[HSE] MgZn5STe2Se3 [Pm, no. 6]: mixing enthalpy with respect to Pm MgZn5SSe5 and Pm MgZn5STe5 = 4.370 meV atom⁻¹
[HSE] MgZn5STe4Se [Pm, no. 6]: mixing enthalpy with respect to Pm MgZn5SSe5 and Pm MgZn5STe5 = 16.18 meV atom⁻¹